First-principles data

We ran rVV10 on C7H6Bi2 [P21] (remark: without LO-TO splitting) and found that its top zone-centre optical mode is 3088 cm-1.